| compound | symmetry | case | theory | remark | result |
|---|---|---|---|---|---|
| amorphous 5:1:6 indium-gallium-zinc oxide | - | O atom (of a hydroxyl; neighbours Zn at 2.02 Å (which has 4 O), In at 2.12 Å (5 O), In at 2.37 Å (6 O); H at 0.972 Å; 0.97 Å from the defect) at two interstitial H from a split H2 (charge 0; as one H on metal and a hydroxyl; the metals nearest to either H are Zn at 1.7 Å, Zn at 1.8 Å, In at 2.7 Å, Zn at 2.7 Å and Zn at 2.7 Å) | LAK on r²SCAN geometries | such values missed their lab check; a learned potential made the glass | quadrupole coupling C_Q of ¹⁷O -6.23 MHz; field-gradient asymmetry η 0.21 |
| zinc-blende aluminium antimonide | - | Br_Sb defect | HSE | spin-orbit coupling matters here, and is left out | transition level above valence band (+2/0) 0.92 eV; transition level below conduction band (+2/0) 0.84 eV |
| an N dangling bond (backed by two Ga and one Al) with added F near the interface of Si3N4 on the polar faces of Al0.25Ga0.75N | - | 1.1 Å into the Al0.25Ga0.75N from interface 2, the N face, (000-1), of Al0.25Ga0.75N against Si3N4 | r²SCAN | one site in one model; a metastable level in HSE06; a lower structure may be missing; involves a charge at which the stack's own anions bond to each other; the carrier is trapped on other atoms nearby; the same calculation in HSE06 missed its lab check | transition level above valence band of Al0.25Ga0.75N (+4/+2) 0.27 eV; transition level above valence band of Al0.25Ga0.75N (+2/+1) 1.04 eV; transition level above valence band of Al0.25Ga0.75N (+2/0) 0.96 eV |
| gas-phase dissociation Si(OMe)3(acac) → Si(OMe)2(acac) + OCH3 | - | acac: acetylacetonato | B2GP-PLYP-D3(BJ)//ωB97X-D3(BJ) | not checked against measurements | bond dissociation energy at 0 K 3.06 eV |
| zinc-blende gallium monoarsenide | F-43m, no. 216 | Na_Ga defect, lowest-energy configuration for each charge state | HSE | - | relaxation volume (charge -1, Fermi level at the valence band top) 13.2 Å³; relaxation volume (charge -1, Fermi level at the conduction band bottom) -5.5 Å³; slope of the formation energy with tensile biaxial strain in the (001) plane (charge -1, Fermi level at the valence band top) -69 meV/%; slope of the formation energy with tensile strain under uniaxial stress along [110] (charge -1, Fermi level at the valence band top, minimum over orientations) -42 meV/%; slope of the formation energy with tensile strain under uniaxial stress along [110] (charge -1, Fermi level at the valence band top, maximum over orientations) -25 meV/% |
| cubic Y2O3 | Ia-3 | Hf on Y's site next to N on O's site, charge +1, spin 1/2, on the Y site with 6 O at a mean 2.28 Å, about C1 symmetry, nucleus: Y with 5 O at 2.24 to 2.33 Å and 1 N at 2.40 Å, 2.4 Å from the atom with the most spin | DD-PBE0 on HSE06 geometries | - | net spin on the atom (in its Voronoi cell) -0.003 electrons |
| cassiterite (tin(IV) oxide) | - | Cr_Sn defect, charge +2, spin 1, about C2v symmetry, nucleus: O with 2 Sn at 2.21 Å and 1 Cr at 2.26 Å, 2.26 Å from the atom with the most spin | DD-PBE0 on HSE06 geometries | - | isotropic ¹⁷O hyperfine coupling a -27.4 MHz; axial ¹⁷O hyperfine coupling b (A∥ = a + 2b) -66.8 MHz; quadrupole coupling eQVzz/h of ¹⁷O -13.4 MHz; net spin on the atom (in its Voronoi cell) 0.921 electrons |
| rock-salt magnesium monoxide | - | (V_Mg + Ti_Mg) complex, charge +2, spin 1, about C2v symmetry, nucleus: O with 5 Mg at 2.04 to 2.07 Å, 3.03 Å from the atom with the most spin, mean of 2 alike | HSE | HSE06, which gave the structure, may spread the hole too far | isotropic ¹⁷O hyperfine coupling a -7.03 MHz; axial ¹⁷O hyperfine coupling b (A∥ = a + 2b) -9.19 MHz; quadrupole coupling eQVzz/h of ¹⁷O -1.49 MHz; field-gradient asymmetry η 0.35; net spin on the atom (in its Voronoi cell) 0.121 electrons; net s spin on the atom (in its PAW sphere) 0.003 electrons |
| monoclinic zirconium oxide | P21/c, no. 14 | (V_O + Ti_Zr) complex, charge +1, spin 1/2, on the O site with 3 Zr at a mean 2.09 Å, about C1 symmetry, nucleus: Ti with 6 O at 1.95 to 2.33 Å, part of the defect and with the most spin | DD-PBE0 on HSE06 geometries | transition-metal guests' couplings missed their lab check; the orbital term is left out, and may be large | axial ⁴⁷Ti hyperfine coupling b (A∥ = a + 2b) 15.9 MHz |
| OH-covered a-Ta2O5 with 4.7 OH nm⁻² | - | reaction O-H* + AlCl3 → O-AlCl2* + HCl (first ligand exchange), 1.27 nm² simulation cell | RPBE//r²SCAN+rVV10 | not checked against measurements; one patch of a glass that a learned potential made; other bonds change too | adsorption energy before reaction (negative if bound) -1.76 eV |
| 4H-carborundum | - | C vacancy adjacent to a vanadium atom occupying a Si lattice site, C on h and Si on k, m = 0 μB at charge -1, m = 1 μB at charge -2, q = -1 in a metastable configuration | DD-r²SCAN | may be a broken-symmetry spin state; such values missed their lab check | vertical emission energy if radiative (electron capture at charge -1) 0.64 eV; vertical photoionization energy (electron release from charge -2) 1.51 eV; vertical emission energy if radiative (hole capture at charge -2) 1.99 eV; vertical photoionization energy (hole release from charge -1) 2.87 eV |
| OH-covered bixbyite In2O3(111), bridging OH site density 3.4 per nm² | - | reaction OH* + HCOOH → O2CH* + H2O (surface group's replacement), 1.78 nm² simulation cell | ωB97M-V//r²SCAN+rVV10 | not checked against measurements; a more strongly bound state lies off this path | adsorption energy before reaction (negative if bound) -0.87 eV |
| one Co atom adsorbed on Al(111) containing 25 at.% Co in the topmost layer | - | - | RPBE | the same calculation in r2SCAN+rVV10 missed its lab check on metal adatoms; the adatom is metastable, as it's lower once it enters or rearranges the surface; the adatom is partly embedded, or the surface buckles under it; probably depends on the cell's size; the clean slab's structure differs between functionals; the added element's arrangement is assumed | adsorption energy from the free atom (negative if bound) -5.325 eV |
| ZnTe | F-43m | interstitial O, in the lowest form on its migration path | HSE | not checked against measurements | lowest principal value of the elastic dipole (positive if it expands the crystal) (charge 0) 2.1 eV; middle principal value of the elastic dipole (positive if it expands the crystal) (charge 0) 2.3 eV; highest principal value of the elastic dipole (positive if it expands the crystal) (charge 0) 8.4 eV |
| diamond cubic elemental silicon | - | Al_i defect, charge +2, Td symmetry, atom: the defect's Al, with 10 Si as neighbours | r²SCAN | - | single-atom (Einstein) wavenumber (stiffest axis, with all other atoms held) 276 cm-1; single-atom (Einstein) wavenumber (middle axis, with all other atoms held) 275 cm-1; single-atom (Einstein) wavenumber (softest axis, with all other atoms held) 275 cm-1; single-atom (Einstein) wavenumber (stiffest axis, with all other atoms held, 64-site cell, one k-point) 278 cm-1 |
| gas-phase ligand exchange between RhHCl2 and AlH3 to form RhH2Cl and AlH2Cl | - | - | ωB97M-V//ωB97X-D3(BJ) | not checked against measurements | reaction enthalpy at 298 K -140.6 kJ/mol; Gibbs energy of reaction at 100 °C and 1 bar -140.8 kJ/mol; Gibbs energy of reaction at 200 °C and 1 bar -141.3 kJ/mol; Gibbs energy of reaction at 300 °C and 1 bar -141.8 kJ/mol; Gibbs energy of reaction at 400 °C and 1 bar -142.3 kJ/mol |
| α-cristobalite SiO2(101) with 4.9 OCH3 per nm² | - | band of the Si-O stretch of O bonded to C and Si (mixed with the O-C stretch of CH3 bonded to O; motion of the slab's own bonds; 8 modes per cell), 1.6 nm² cell | GGA-PBEsol | such values missed their lab check in r2SCAN+rVV10; less sure, as it couples to atoms that were held | harmonic wavenumber (intensity-weighted mean) 819 cm-1 |
| amorphous 2:1:2 indium-gallium-zinc oxide | - | Ga atom (bonded to 4 O; 3.96 Å from the defect) at interstitial H (charge -1; as a hydroxyl; nearest metals Zn at 2.6 Å, Zn at 2.7 Å, In at 2.7 Å, Ga at 3.0 Å and Zn at 3.2 Å) | HSE06 on r²SCAN geometries | such values missed their lab check; a learned potential made the glass; it may ionize in a larger cell; metals trap two of the electrons, and in HSE06 such forms are almost never as stable as charge +1; includes a lasting rearrangement of the glass | quadrupole coupling C_Q of ⁷¹Ga 29.2 MHz |
| gas-phase dissociation ScCl2(NMe2) → ScCl2 + NMe2 | - | - | ωB97M-V//ωB97X-D3(BJ) | not checked against measurements; unsure, as CCSD(T) disagrees | bond dissociation energy at 0 K 3.82 eV |
| ordered GeSe0.25S0.75 | P-1, no. 2 | Ti_i defect, ordered alloy phase, element-referenced titanium chemical potential: 0 eV | r²SCAN+rVV10 with HSE06 band edges | a lower state may be missing; not checked against measurements | formation energy with Fermi level at valence band top (charge +4) -2.01 eV; formation energy with Fermi level at valence band top (charge +3) -1.86 eV; formation energy with Fermi level at valence band top (charge +1) -0.40 eV; formation energy with Fermi level at valence band top (charge -1) 1.83 eV; formation energy with Fermi level at valence band top (charge -2) 3.21 eV |
| fully H-terminated diamond(111) (1 ML, one H per top-layer C) | - | etch step (*C)3CH + NF2(g) → (*C)3C• + NHF2(g) (NF2• taking H), lateral cell size: 0.88 nm² | HSE06-D3(BJ)//r²SCAN+rVV10 | not checked against measurements; a state is metallic, and so sensitive to the k-mesh; its electronic state is in doubt | adsorption energy before reaction (negative if bound) -0.10 eV |
| bare (111)-oriented copper surface | - | In atom (bonded to 3 Cl, and to 3 Cu of the surface) of intact adsorbed InCl3, surface coverage 1.14 nm⁻² | RPBE ΔSCF on r²SCAN+rVV10 geometries | its lab check passed, but had no case like this; its calibration, in a metal, may not carry over; at best metastable, as a reacted form is lower | core-level In 3d5/2 binding energy (from the Fermi level, calibrated to one measured line) 444.26 eV |
| reaction Ti(N(CH3)2)3* → Ti(N(CH3)2)2* + N(CH3)2* on Si/Ti-terminated C54-TiSi2(131) (axes a < b < c) | - | - | rev-vdW-DF2 | this method puts whole depositions too far uphill | reaction energy (each species adsorbed separately) -0.16 eV |
| the reaction AlHI* → AlI* + H* on Al/Cu-terminated θ-CuAl2(101) | - | - | harmonic transition-state theory on optB88-vdW//rev-vdW-DF2 | the same calculation in rev-vdW-DF2 missed its lab check on barriers; the saddle has no imaginary mode on a rigid slab | log10 of the forward rate constant in s⁻¹ (200 °C) 9.5; log10 of the forward rate constant in s⁻¹ (300 °C) 10.0; log10 of the forward rate constant in s⁻¹ (400 °C) 10.4; log10 of the backward rate constant in s⁻¹ (300 °C, per site at unit coverages) 9.0 |
| reaction cyclo[CCCHCHCHCH]* → CHCHCHCCCH* on Si-terminated hexagonal MoSi2(10-11) | - | - | harmonic transition-state theory on rev-vdW-DF2 | this method missed its lab check on barriers | log10 of the backward rate constant in s⁻¹ (300 °C) 2.6 |
| amorphous Al2O3 on amorphous SiO2 | - | Si atom (bonded to 3 O at 1.58 to 1.62 Å and 1 F at 1.70 Å; bonded to the added F; 0.2 Å into the amorphous Al2O3 from the interface) at an O vacancy with added 2 F (charge 0; 0.2 Å into the amorphous Al2O3 from the interface) in a stack | HSE06 ΔSCF | atoms' shifts narrowly missed their lab check; one small model of the interface; the frozen core made Si's shifts 12% too large in test molecules; includes this model's interface dipole | core-level Si 2p binding-energy shift (relative to the mean line inside the amorphous SiO2 without the defect) 0.54 eV |
| a-SiOCN (11 at.% H, Si40O40N18C10H14 supercell) | - | reaction Si-C + HCl → Si-Cl + H-C of one molecule with one Si-C bond, at one 2.03 Å bond picked for a low transition state, with the attacked Si bonded to 1 O, 1 N and 2 C, and the leaving C to 4 Si at angles of 99°, 115° and 116° to the bond, in the product | r²SCAN+rVV10 | the glass is a bond-switching model | Bader charge of the attacked Si 2.98 e; Bader charge of the leaving C -2.19 e; Bader charge of the molecule's Cl -0.73 e; Bader charge of the transferred H 0.09 e |
| non-crystalline In-Ga oxide of metal composition In:Ga = 1:2 | - | O atom (bonded to 1 In and 2 Ga at 1.83 to 2.20 Å), sample 5, generated by quenching, no defect introduced | LAK on r²SCAN geometries | such values missed their lab check; a learned potential made the glass | quadrupole coupling C_Q of ¹⁷O 3.40 MHz |
| amorphous TiSi2O6 | - | one H2O molecule, at one cell's bottleneck, in a ring of 3 Ti, 6 Si and 9 O atoms, centred 2.05 Å from the nearest atom of the undisturbed glass, closest contact H to O 1.85 Å | r²SCAN+rVV10 | a learned potential made the glass; bonds of the glass change; a lower path may be missing | length of the hop over the barrier 2.8 Å; largest net move of an atom of the glass in the hop over the barrier 1.5 Å; barrier of that single hop from its shallower side (at coarser settings) 0.81 eV; barrier of that single hop from its deeper side (at coarser settings) 0.94 eV |
| inward P diffusion step at the Ti5Si3(0001) surface terminated by Si and Ti | - | 2.1 P nm⁻², initial state: lowest-energy site ≤ 2.15 Å deep, final state: lowest-energy site 2.15–4.3 Å deep | r²SCAN+rVV10 on rescaled rev-vdW-DF2 geometries | not checked against measurements; the slab may have a lower magnetic state | overall barrier (without zero-point energy) 3.67 eV |
| amorphous In-Ga-Zn oxide (In:Ga:Zn = 3:2:1) | - | O atom (neighbours Ga at 1.89 Å (which has 4 O), Zn at 1.93 Å (4 O), In at 2.09 Å (6 O)), defect-free, quenched sample 5, 1 eV broadening, energy scale calibrated to ZnO's measured peak | r²SCAN with a full core hole | such values missed their lab check; a learned potential made the glass | onset of the O K-edge absorption (where the cross-section reaches 0.25 Mb) 531.78 eV; centroid of the O K-edge absorption (over 528 to 548 eV) 538.68 eV; peak energy of the O K-edge absorption (1st of 3 peaks) 535.0 eV; peak energy of the O K-edge absorption (2nd of 3 peaks) 537.6 eV; peak energy of the O K-edge absorption (3rd of 3 peaks) 541.3 eV |
| reaction 21/4 ZrSi2(s) + ZrCpCl3(g) → 11/2 ZrSi(s) + 5 SiC(s) + 3/4 ZrCl4(g) + 5/2 H2(g) | - | - | RPBE//rev-vdW-DF2 | this method missed its lab check, putting depositions too far uphill | electronic reaction energy -0.85 eV; reaction free energy with each gas at 1 bar (200 °C) -2.20 eV; reaction free energy with each gas at 1 bar (300 °C) -2.37 eV; reaction free energy with each gas at 1 bar (400 °C) -2.54 eV |